Compound & Symmetry & Case & Method & Result \\
\hline
AgCl$_6$Na$_2$Pb & R3, no. 146 & Ca-for-Na substitution ($\mathrm{Ca_{Na}}$) (site 1 of 2), site fraction 1/8 & LDA & density of states within about 0.4 eV of the Fermi energy 0.315 states/eV per atom \\
Ni & Fm-3m & W substituting for Ni, 6.25% W & PBEsol & density of states within about 0.4 eV of the Fermi energy 1.540 states/eV per atom; spin polarisation in the vicinity of the Fermi level -32.42 %; max. atomic spin moment m$_s$ 0.416 Bohr magnetons \\